Computed values

At the r2SCAN+rVV10 level, monoclinic K2PaCl6 (C2/m) shows a Pa local moment of 0.92 Bohr magnetons.
At the DFT (r2SCAN) level, Co3Ni2Pt2 (C2/m) shows a Ni local moment of 0.82 Bohr magnetons and a Pt local moment of 0.37 Bohr magnetons.
According to r2SCAN+rVV10, monoclinic Tl3USe3 (P21/m) has a U local moment of 2.51 Bohr magnetons.
According to DFT (r2SCAN), WFe2Pt (I-4m2) has a W local moment of -0.63 Bohr magnetons and a Pt local moment of -0.04 Bohr magnetons.